- Hf3V3C5N [P4/mmm]: mTASK density of states within about 0.4 eV of the Fermi energy 0.378 states/eV per atom, maximum local spin moment 1.789 μB
- Cl6CsLiTe [P312, trigonal]: PET-OMAD-S (machine-learned potential) formation enthalpy -1.26 eV atom⁻¹
- CuMgZr4 [P4/mmm, tetragonal]: BEEF-vdW formation enthalpy -0.07 eV atom⁻¹
- BaSrCu2S2F2 [P4mm], +2.4% shear strain between [110] and [001]: PET-MAD-S 1.6 (machine-learned potential) E_strained − E_unstrained 1.131 meV per atom, shear component of the stress tensor 0.877 GPa